HfIrMgZn [F4̄3m, cubic]; HSE06; formation enthalpy: -0.54 eV/atom
S₄TeZr [P2/m, monoclinic]; HSE06+D3(BJ); formation enthalpy: -0.91 eV/atom
CuNi [R3̄m, rhombohedral]; AM05; formation enthalpy: 0.01 eV/atom
SrPtPdZn [R3m]; r²SCAN; formation enthalpy: -0.69 eV/atom